First-principles data

Magnesium on the zirconium site neighboring carbon on the oxygen site in monoclinic ZrO2 [P21/c] (charge +1, spin 1/2, on the O site with 3 Zr at a mean 2.09 Å, about C1 symmetry, nucleus: Zr with 7 O at 2.05 to 2.30 Å, 3.0 Å from the atom with the most spin) was studied in DD-PBE0 on HSE06 geometries (remark: this charge is never the stable one; the isotropic part lacks core polarization), where its axial ⁹¹Zr hyperfine coupling b (A∥ = a + 2b) equals -3.33 MHz.